| Crystal | Space group | System | Theory | Remark | Result |
|---|---|---|---|---|---|
| Cu3Pd8 | C2/m | - | r2SCAN | - | density of states N(E) averaged over approximately EF ± 0.4 eV 1.161 states/eV per atom |
| Fe2Pt | Fd-3m | - | r2SCAN | - | density of states N(E) averaged over approximately EF ± 0.4 eV 0.474 states/eV per atom; spin polarization near the Fermi level -48.06 %; highest spin moment of any atom 2.847 μ_B |
| C7Hf4Zr3 | R3m | - | HSE06 | - | density of states N(E) averaged over approximately EF ± 0.4 eV 0.106 states/eV per atom |
| Ca6MoO8 | I4/mmm | indium replacing calcium, sublattice concentration 1/12 | PBEsol | - | density of states N(E) averaged over approximately EF ± 0.4 eV 0.245 states/eV per atom; spin polarization near the Fermi level 78.33 %; net magnetic moment of the simulation cell (spin only) 3.8 μ_B; highest spin moment of any atom 1.314 μ_B |
| Hf2SeTe5Zr | P3m1 | - | r2SCAN+D3(BJ) | - | density of states N(E) averaged over approximately EF ± 0.4 eV 0.183 states/eV per atom |
| N3Nb2Zr | P-6m2 | - | HSE06 | - | density of states N(E) averaged over approximately EF ± 0.4 eV 0.228 states/eV per atom |
| Y5Ga2Sn | Fmmm | - | HSE06 | - | density of states N(E) averaged over approximately EF ± 0.4 eV 0.700 states/eV per atom |
| Nb8Ni3Pt | C2/m | - | r2SCAN | - | density of states N(E) averaged over approximately EF ± 0.4 eV 0.808 states/eV per atom; ΔE_mix vs. Fmmm Nb2Pt and Fmmm Nb2Ni -0.365 meV per atom |
| Ge4Mo3Si4Ta | Pm | - | optB88-vdW | - | density of states N(E) averaged over approximately EF ± 0.4 eV 0.221 states/eV per atom |
| AgAuPt2Sc4 | R-3m | neutral hydrogen interstitial defect, cell size N_atoms = 32 | r2SCAN | - | density of states N(E) averaged over approximately EF ± 0.4 eV 0.630 states/eV per atom |
| V6IrNi | Pm-3 | Co substituting for Ni, 1 in 4 | optPBE-vdW | - | density of states N(E) averaged over approximately EF ± 0.4 eV 1.032 states/eV per atom |
| C3N4Ti4V3 | R3m | tin replacing titanium (site 1 of 4), 8.33% Sn doping | r2SCAN | doubtful: the cells may differ in a second way, such as a distortion that only some of them made, so their differences needn't come from the stated change | density of states N(E) averaged over approximately EF ± 0.4 eV 0.440 states/eV per atom |